Calculated properties

CH₂CNCH₂ dissociation into CH₂CN and CH₂ on the Si-terminated (011) surface of IrSi (lattice axes b < a < c) was studied in rev-vdW-DF2, where its breaking N-C bond distance at the TS equals 2.04 Å, its ν_imag of the transition state (magnitude, slab frozen) equals 375 cm-1, its net adsorbate charge at the transition state from Bader analysis equals -1.02 e and its change in forward activation energy on including zero-point energy equals -0.06 eV. Within rev-vdW-DF2, decomposition of adsorbed CH₂C(C)NC to adsorbed CH₂CC and adsorbed CN on Co/Si-terminated CoSi(100) is found to have a breaking N-C bond distance at the TS of 2.27 Å, a ν_imag of the transition state (magnitude, slab frozen) of 230 cm-1, a net adsorbate charge at the transition state from Bader analysis of -1.93 e and a change in forward activation energy on including zero-point energy of -0.10 eV. Within rev-vdW-DF2, the reaction CH₂N(C)CH₂* → CH₂NC* + CH₂* on Ni-terminated δ-Ni₂Si(100) (axes b < a < c) is found to have a breaking N-C bond distance at the TS of 2.15 Å, a ν_imag of the transition state (magnitude, slab frozen) of 464 cm-1, a net adsorbate charge at the transition state from Bader analysis of -0.79 e and a change in forward activation energy on including zero-point energy of -0.12 eV. decomposition of adsorbed CH₃NC(CH₃)NC to adsorbed CH₃CNCH₃ and adsorbed CN on Al/Rh-terminated RhAl(110) was studied in rev-vdW-DF2, where its breaking N-C bond distance at the TS equals 1.72 Å, its ν_imag of the transition state (magnitude, slab frozen) equals 359 cm-1, its net adsorbate charge at the transition state from Bader analysis equals -1.30 e and its change in forward activation energy on including zero-point energy equals -0.07 eV. Within rev-vdW-DF2, the CH₂NC* → CH₂* + CN* step on Si-terminated RhSi(011), MnP prototype, with b < a < c is found to have a breaking N-C bond distance at the TS of 2.42 Å, a ν_imag of the transition state (magnitude, slab frozen) of 195 cm-1, a net adsorbate charge at the transition state from Bader analysis of -1.08 e and a change in forward activation energy on including zero-point energy of -0.12 eV. Within rev-vdW-DF2, the reaction CNC(CH2)NC* → CH2CNC* + CN* on Co(0001) is found to have a breaking N-C bond distance at the TS of 1.98 Å, a ν_imag of the transition state (magnitude, slab frozen) of 385 cm-1, a net adsorbate charge at the transition state from Bader analysis of -1.47 e and a change in forward activation energy on including zero-point energy of -0.10 eV. Within rev-vdW-DF2, CNC(CH₃)NCO* dissociation into CH₃C(N)NC* and CO* on Ir(111) is found to have a breaking N-C bond distance at the TS of 2.06 Å, a ν_imag of the transition state (magnitude, slab frozen) of 291 cm-1, a net adsorbate charge at the transition state from Bader analysis of -0.71 e and a change in forward activation energy on including zero-point energy of -0.07 eV. Within rev-vdW-DF2, the decomposition of surface-bound CHNCH to surface-bound HCN and CH on silicon-terminated CoSi₂(111) is found to have a breaking N-C bond distance at the TS of 2.08 Å, a ν_imag of the transition state (magnitude, slab frozen) of 252 cm-1, a net adsorbate charge at the transition state from Bader analysis of -2.40 e and a change in forward activation energy on including zero-point energy of -0.08 eV. Within rev-vdW-DF2, CH₃NCH(O)O* dissociation into CH₃N* and HCOO* on Cu(111) is found to have a breaking N-C bond distance at the TS of 1.92 Å, a ν_imag of the transition state (magnitude, slab frozen) of 430 cm-1, a net adsorbate charge at the transition state from Bader analysis of -1.40 e and a change in forward activation energy on including zero-point energy of -0.05 eV. Within rev-vdW-DF2, decomposition of adsorbed CH₃C(CH)NC to adsorbed CH₃CCH and adsorbed CN on Ni/Si-terminated NiSi(111) is found to have a breaking N-C bond distance at the TS of 1.89 Å, a ν_imag of the transition state (magnitude, slab frozen) of 396 cm-1, a net adsorbate charge at the transition state from Bader analysis of -2.27 e and a change in forward activation energy on including zero-point energy of -0.07 eV. Within rev-vdW-DF2, the reaction CH2NC(CH2)N* → CH2CN* + CH2N* on Si-terminated NiSi2(111) is found to have a breaking N-C bond distance at the TS of 1.93 Å, a ν_imag of the transition state (magnitude, slab frozen) of 205 cm-1, a net adsorbate charge at the transition state from Bader analysis of -1.60 e and a change in forward activation energy on including zero-point energy of -0.08 eV.